## Nb$_{4}$CoGe in #97
r2SCAN results
formation energy per atom: -0.29 eV atom⁻¹

## perovskite BiRhO$_{3}$
r2SCAN results
B$_{0}$: 194 GPa

## CuHgSi$_{3}$As$_{5}$ in #1
HSE06 results
calculated E$_{gap}$: 1.09 eV

## YAlH$_{6}$ in #166
r²SCAN+rVV10 results
cell volume per atom: 8.4 A^3/atom